Formula; Space group; System; Functional; Remark; Result
monoclinic PbCd2SeTe2; Cm; -1.5% strain applied along the [010] axis; DFT (r2SCAN); -; "energy difference ΔE with respect to the unstrained lattice 0.816 meV per atom; uniaxial tensile stress (negative in compression) -0.487 GPa"
rhombohedral Ba2Rh2Zn; R-3m; biaxial ε_∥ = -1.6%, (0001) plane; DFT (r2SCAN); doubtful: two programs disagree under PBEsol; energy difference ΔE with respect to the unstrained lattice 7.500 meV per atom
trigonal CsRb2At3; P-3m1; biaxial ε_∥ = +1%, (0001) plane; AM05; -; "energy difference ΔE with respect to the unstrained lattice 0.318 meV per atom; average in-plane stress (σ_xx + σ_yy)/2 (tensile > 0) 0.099 GPa"
WN2; P-6m2; +2.4% biaxial strain in the (10-10) plane, other dimensions held; DFT (PBEsol); -; "energy difference ΔE with respect to the unstrained lattice 32.70 meV per atom; average in-plane stress (σ_xx + σ_yy)/2 (tensile > 0) 21.89 GPa"
tetragonal SrC2; I4/mmm; +1% biaxial strain in the (100) plane; DFT (PBEsol); -; "energy difference ΔE with respect to the unstrained lattice 1.558 meV per atom; average in-plane stress (σ_xx + σ_yy)/2 (tensile > 0) 1.371 GPa"
Mg4Cd2TeSe5; P1; -2% uniaxial strain along [001]; MACE-MPA-0 (machine-learned potential); -; "energy difference ΔE with respect to the unstrained lattice 1.606 meV per atom; uniaxial tensile stress (negative in compression) -0.863 GPa"
rhombohedral ordered Ga0.6Al0.4P0.4Sb0.6; R3m; (0001)-plane biaxial strain: +1%, cell clamped out of plane; DFT (r2SCAN); -; "energy difference ΔE with respect to the unstrained lattice 2.535 meV per atom; average in-plane stress (σ_xx + σ_yy)/2 (tensile > 0) 1.566 GPa"
HgSe; P3221; -1.5% uniaxial strain along [1-100]; DFT (r2SCAN); -; "energy difference ΔE with respect to the unstrained lattice 0.356 meV per atom; uniaxial tensile stress (negative in compression) -0.278 GPa"
triclinic KB3S5; P1; +2.4% axial strain along [010] at fixed cross-section; DFT (PBEsol); -; "energy difference ΔE with respect to the unstrained lattice 4.758 meV per atom; uniaxial tensile stress (negative in compression) 3.043 GPa"
cubic NaSrAlH6; F-43m; [001]–[110] shear strain: +3%; DFT (r2SCAN); -; "energy difference ΔE with respect to the unstrained lattice 0.833 meV per atom; shearing stress (τ) 0.792 GPa"
rhombohedral ordered LiMg0.5Hg0.5F3; R3; +1% strain applied along the [0001] axis; DFT (r2SCAN); -; "energy difference ΔE with respect to the unstrained lattice 0.225 meV per atom; uniaxial tensile stress (negative in compression) 0.640 GPa"
orthorhombic silicon carbide; Imm2; (001)-plane biaxial strain: +3%, cell clamped out of plane; DFT (PBEsol); -; "energy difference ΔE with respect to the unstrained lattice 31.93 meV per atom; average in-plane stress (σ_xx + σ_yy)/2 (tensile > 0) 14.25 GPa"